First-principles data

- monoclinic Al₂Ga₂S₅Se (C2): hybrid DFT (HSE06) average distance from the Al site to its 6 nearest neighbors 2.437 angstrom